crystal; space group; theory; result
K2PdBr6 (potassium hexabromopalladate); R-3, #148; r2SCAN+rVV10; "density-of-states mass of the electrons 1.155 mₑ; electron mass in the lightest direction 0.53 mₑ; electron mass in the heaviest direction 0.602 mₑ; electrons' distance to the next band at their edge 1.11 eV; density-of-states mass of the holes 4.791 mₑ; hole mass in the lightest direction 1.614 mₑ"
CaNH (calcium imide); Pnma, #62; r2SCAN meta-GGA; "density 2.70 g/cm³; energy above competing phases -128 meV/atom; cohesive energy 4.00 eV/atom"
1T-palladium ditelluride; -; r2SCAN meta-GGA; net moment 0.00 μB/atom
Cd3HgMg2Sc2; R3m, #160; r2SCAN meta-GGA; phonon-limited resistivity at 300 K 11.7 μΩ cm